Computed values

Formula  Symmetry  Theory  Result
Ta₂ZrV₂N₅  P3m1, no. 156  TM  volume 10.2 Å³/atom
RhAlF6  R-3  PET-OMat-S (machine-learned potential)  lowest optical phonon at the zone centre (negative if imaginary) 150.6 cm⁻¹
Cs₅CuO₂Te  P4/mmm, no. 123  PBEsol+U  volume 36.3 Å³/atom
Sn₂Zn₂Se₃Te  C2, no. 5  GGA-PBEsol  bulk modulus 33 GPa